DFT results

SrPtAl₂ intermetallic [Cmcm], (1 0 0) surface, outermost layer SrPtAl₂, subsurface SrPtAl₂
functional: r²SCAN
out-of-plane displacement of outer strontium atoms (positive away from the slab centre): -0.03 Å
out-of-plane displacement of outer aluminum atoms (positive away from the slab centre): 0.03 Å
out-of-plane displacement of outer platinum atoms (positive away from the slab centre): -0.15 Å

barium aluminum oxide Ba₃Al₄O₉ [P1̄], (1 0 0) surface, outermost layer BaO, subsurface Ba
functional: r²SCAN
out-of-plane displacement of outer barium atoms (positive away from the slab centre): -0.34 Å
out-of-plane displacement of outer oxygen atoms (positive away from the slab centre): -0.08 Å

glaserite K₃Na(SO₄)₂, (101̄0) surface, outermost layer half a plane of KNa, subsurface 2 O
functional: r²SCAN
out-of-plane displacement of outer sodium atoms (positive away from the slab centre): -0.23 Å
out-of-plane displacement of outer potassium atoms (positive away from the slab centre): -0.54 Å

Y₆Pt₁₃Al₄ intermetallic [Im3̄m], (1 1 0) surface, outermost layer half a plane of Al, subsurface Pt
functional: r²SCAN
out-of-plane displacement of outer aluminum atoms (positive away from the slab centre): -0.20 Å

indium aluminum chloride InAlCl₄ [Pnma], (1 0 0) surface, outermost layer Cl, subsurface AlCl₂ and In
functional: r2SCAN+rVV10
out-of-plane displacement of outer chlorine atoms (positive away from the slab centre): -0.56 Å

Zn₂Te₃O₈ [C2/c], (0 0 1) surface, outermost layer O, subsurface Te
functional: r²SCAN
out-of-plane displacement of outer oxygen atoms (positive away from the slab centre): 0.01 Å

Cu₂CdSiTe₂S₂ [C2], (1 0 0) surface, outermost layer half a plane of Cu, subsurface Te
functional: r²SCAN
out-of-plane displacement of outer copper atoms (positive away from the slab centre): -1.15 Å

calcium copper fluoride Ca₂CuF₈ [C2/m], (0 1 0) surface, outermost layer 2 F, subsurface Ca₂CuF₄
functional: r²SCAN
out-of-plane displacement of outer fluorine atoms (positive away from the slab centre): -0.06 Å

strontium nickel fluoride SrNiF₆ [R3̄m], (112̄0) surface, outermost layer 2 F, subsurface SrNiF₂
functional: r2SCAN+U
out-of-plane displacement of outer fluorine atoms (positive away from the slab centre): 0.04 Å

calcium niobium oxide CaNb₂O₄ [Pbcm], (1 1 0) surface, outermost layer 2 Nb, subsurface 4 O and Ca
functional: r²SCAN
out-of-plane displacement of outer niobium atoms (positive away from the slab centre): -0.01 Å

dysprosium platinum germanide DyPt₂Ge₂ [P4/nmm], (1 1 2) surface, outermost layer PtGe, subsurface Dy₂Pt₂Ge₂
functional: r²SCAN
out-of-plane displacement of outer germanium atoms (positive away from the slab centre): 0.01 Å
out-of-plane displacement of outer platinum atoms (positive away from the slab centre): -0.38 Å

melilite-type Sr₂ZnGe₂O₇, (1 0 1) surface, outermost layer O (out of GeO), subsurface Sr, O, O, Ge (out of GeO) and O
functional: r²SCAN
out-of-plane displacement of outer oxygen atoms (positive away from the slab centre): 0.00 Å

LaY₂Cu₂Al₇ intermetallic [R3̄m], (101̄1) surface, outermost layer half a plane of La, subsurface Al
functional: r²SCAN
out-of-plane displacement of outer lanthanum atoms (positive away from the slab centre): -0.22 Å

LiBH₄·H₂O [P2₁/c], (0 0 1) surface, outermost layer O, subsurface H
functional: r2SCAN+rVV10
out-of-plane displacement of outer oxygen atoms (positive away from the slab centre): 0.03 Å

beta-Ta [P4̄2₁m], (1 0 0) surface, outermost layer Ta, subsurface 2 Ta
functional: r²SCAN
out-of-plane displacement of outer tantalum atoms (positive away from the slab centre): -0.14 Å

CsCl-type MgPd [Pm3̄m], (1 0 0) surface, outermost layer half a plane of Pd, subsurface Mg
functional: r²SCAN
out-of-plane displacement of outer palladium atoms (positive away from the slab centre): -0.19 Å

calcium iron fluoride CaFeF₅ [P2₁/c], (0 0 1) surface, outermost layer half a plane of F, subsurface F, Fe, F, F, F, 2 Ca, F, F, F, Fe, F, 2 F and F
functional: r2SCAN+U
out-of-plane displacement of outer fluorine atoms (positive away from the slab centre): -0.09 Å

AgInTeSe [R3m], (11-20) surface, ending in AgInTeSe over AgInTeSe
functional: r2SCAN+rVV10
out-of-plane displacement of outer selenium atoms (positive away from the slab centre): -0.47 Å
out-of-plane displacement of outer indium atoms (positive away from the slab centre): -0.82 Å
out-of-plane displacement of outer tellurium atoms (positive away from the slab centre): 0.77 Å
out-of-plane displacement of outer silver atoms (positive away from the slab centre): -0.68 Å

MgCd3O4 [P-43m], (210) surface, ending in half a plane of MgCd over O
functional: r²SCAN
out-of-plane displacement of outer magnesium atoms (positive away from the slab centre): -0.35 Å
out-of-plane displacement of outer cadmium atoms (positive away from the slab centre): -0.21 Å

Pr₃Mn₄Sn₄ intermetallic [Immm], (0 1 1) surface, outermost layer Pr, subsurface Mn and Sn
functional: r²SCAN
out-of-plane displacement of outer praseodymium atoms (positive away from the slab centre): -0.12 Å

M-type LuTaO₄, (1 1 0) surface, outermost layer LuO, subsurface O
functional: r²SCAN
out-of-plane displacement of outer lutetium atoms (positive away from the slab centre): -0.32 Å
out-of-plane displacement of outer oxygen atoms (positive away from the slab centre): 0.15 Å

PrSbTe [P4/nmm], (1 0 0) surface, outermost layer half a plane of PrSbTe, subsurface PrSbTe
functional: r2SCAN+rVV10
out-of-plane displacement of outer praseodymium atoms (positive away from the slab centre): -0.32 Å
out-of-plane displacement of outer antimony atoms (positive away from the slab centre): -0.19 Å
out-of-plane displacement of outer tellurium atoms (positive away from the slab centre): 0.14 Å

yttrium vanadium oxide Y₂VO₅ [C2/c], (2 0 1̄) surface, outermost layer O, subsurface O
functional: r2SCAN+U
out-of-plane displacement of outer oxygen atoms (positive away from the slab centre): -0.38 Å

antifluorite Na₂Te, (1 1 0) surface, outermost layer half a plane of Na₂Te, subsurface Na₂Te
functional: r2SCAN+rVV10
out-of-plane displacement of outer tellurium atoms (positive away from the slab centre): -0.03 Å
out-of-plane displacement of outer sodium atoms (positive away from the slab centre): -0.08 Å

LiSiB₆ [Cmce], (0 1 0) surface, outermost layer Li, subsurface Si
functional: r²SCAN
out-of-plane displacement of outer lithium atoms (positive away from the slab centre): 0.03 Å

scandium aluminum silicide Sc₂AlSi₂ [P4/mbm], (1 0 0) surface, outermost layer half a plane of Al, subsurface Si
functional: r²SCAN
out-of-plane displacement of outer aluminum atoms (positive away from the slab centre): -0.14 Å

anti-Ruddlesden-Popper Ba₄Sb₂O [I4/mmm], (1 0 1) surface, outermost layer half a plane of BaO, subsurface Ba
functional: r2SCAN+rVV10
out-of-plane displacement of outer barium atoms (positive away from the slab centre): 0.03 Å
out-of-plane displacement of outer oxygen atoms (positive away from the slab centre): -0.22 Å

PNF₂ [Cmc2₁], (1 1 0) surface, outermost layer F, subsurface F and P
functional: r2SCAN+rVV10
out-of-plane displacement of outer fluorine atoms (positive away from the slab centre): 0.03 Å

columbite-type NiV₂O₆ [Pbcn], (1 1 0) surface, outermost layer VO, subsurface O
functional: r2SCAN+U
out-of-plane displacement of outer vanadium atoms (positive away from the slab centre): -0.87 Å
out-of-plane displacement of outer oxygen atoms (positive away from the slab centre): 0.06 Å

rhodium oxide RhO₂ [P4₂/mnm], (1 1 0) surface, outermost layer O, subsurface Rh₂O₂
functional: r²SCAN
out-of-plane displacement of outer oxygen atoms (positive away from the slab centre): 0.01 Å

TbPt2Sn [P63/mmc], (10-10) surface, ending in half a plane of Sn over TbPt2
functional: r²SCAN
out-of-plane displacement of outer tin atoms (positive away from the slab centre): 0.04 Å

scandium magnesium oxide Sc₂MgO [R3̄m], (101̄4) surface, outermost layer Sc, subsurface MgO
functional: r²SCAN
out-of-plane displacement of outer scandium atoms (positive away from the slab centre): -0.14 Å